VO5As [Cc]; r2SCAN; elastic constant (C44) 29.2 GPa; elastic constant (C55) 48.4 GPa; elastic constant (C66) 54.5 GPa; elastic constant (C15) -48.6 GPa; elastic constant (C25) -5.7 GPa; elastic constant (C35) -27.8 GPa
SrY2PtO5 [P4/mbm]; r2SCAN; mean electron effective mass 2.50 electron masses
La3YBi4 [Cmmm]; r2SCAN+rVV10; field gradient Vzz (Y) -0.20 ×10²¹ V/m²; field gradient's asymmetry (Y) 0.68
C3H5CuIN3S [P21/c]; r2SCAN+rVV10; electron density of states mass 5.3 m_e; effective density of conduction states at 300 K 3e+20 per cm³; distance to the next conduction band 0.00 eV; hole mass 25 m_e; hole density of states mass 21 m_e; effective density of valence states at 300 K 2.4e+21 per cm³
V2O3F3 [P1]; r2SCAN+U; formation energy -2.66 eV per atom
Tb2Tl3SbSe6 [C2/m]; r2SCAN+rVV10 shifted to the HSE06 gap; refractive index at 589 nm (at 50° from a) 3.92; refractive index at 589 nm (along b) 4.04; refractive index at 589 nm (at 33° from c) 4.29
Al3La2Li [R-3m]; r2SCAN; volume 22.7 Å³ per atom
Pt5Hf [Cmmm]; r2SCAN; reflectance (450 nm) 57 %; reflectance (550 nm) 57 %; reflectance (633 nm) 55 %; reflectance (650 nm) 55 %
Ga4Rh2NiSr [R-3m]; r2SCAN; absorption of a small sphere in water (400 to 700 nm) 25 μm²/μm³; absorption of a small sphere in water (700 to 1350 nm) 5.2 μm²/μm³
Al2PdRh [P4/mmm]; r2SCAN; colour CIELAB (L*) 74; colour CIELAB (a*) 1; colour CIELAB (b*) 18; colour CIELAB (C*) 18
Ba5Au2Ga2 [Cmce]; r2SCAN; resistivity times mean free path along worst axis 50.4 ×10⁻¹⁶ Ω m²
Sc6IrCu5 [Cmmm]; r2SCAN; width of hyperbolic range 0.00 eV; mean interband ε2 from 800 to 2500 nm 22
IrMg2BiO8 [Cmmm]; HSE06; calculated band gap 0.49 eV
CuPd4La2Ge3 [P-4m2]; r2SCAN; colour CIELAB (L*) 74; colour CIELAB (a*) 0.00; colour CIELAB (b*) 2; colour CIELAB (C*) 2
Ca3Cr2O8 [C2]; r2SCAN+U; electrons per atom (filled shells, Cr 3d) 3.9; band centre from the valence band top (filled shells, Cr 3d) -5.05 eV; electrons per atom (filled shells, O 2p) 5.0; band centre from the valence band top (filled shells, O 2p) -4.10 eV
PtMnSb6 [C2/m]; r2SCAN+rVV10; sizes of spin moments (with spin-orbit coupling, Mn) 3.18 μB
MnAg2Cs3Br9 [P-3m1]; r2SCAN+U+rVV10; electrons per atom (filled shells, Cs 5p) 6.0; band centre from the Fermi level (filled shells, Cs 5p) -7.03 eV; electrons per atom (filled shells, Ag 4d) 9.7; band centre from the Fermi level (filled shells, Ag 4d) -3.53 eV; electrons per atom (filled shells, Mn 3d) 5.2; band centre from the Fermi level (filled shells, Mn 3d) -3.86 eV
AgPd6Ba2Si [C2/m]; r2SCAN; elastic constant (C46) -6.7 GPa
SnIrMg2 [P63/mmc]; r2SCAN; formation energy -0.45 eV per atom
CaSbO2I [P21/m]; r2SCAN; quadrupole coupling size (Sb) 427 MHz; highest NQR line (Sb) 121 MHz; field gradient Vzz (I) 12.6 ×10²¹ V/m²; field gradient's asymmetry (I) 0.08; quadrupole coupling size (I) 210 MHz; highest NQR line (I) 62.9 MHz
Sn2Co2La [C2/m]; r2SCAN; formation energy -0.30 eV per atom
USrRbCl6 [P-31c]; r2SCAN+U; mean electron effective mass 23.00 electron masses
Cu2RuSc [P4/mmm]; r2SCAN; plasma frequency 3.82 eV; rms Fermi velocity 3.92 ×10⁵ m/s; resistivity times mean free path 14.2 ×10⁻¹⁶ Ω m²; lowest plasma frequency 3.80 eV; highest plasma frequency 3.86 eV; resistivity times mean free path along best axis 14.1 ×10⁻¹⁶ Ω m²
TlFrSb [C2/m]; r2SCAN+SOC; valence spin splitting 0.00 meV; valence spin splitting coefficient α 0.00 eV Å; conduction spin splitting 0.00 meV; conduction spin splitting coefficient α 0.00 eV Å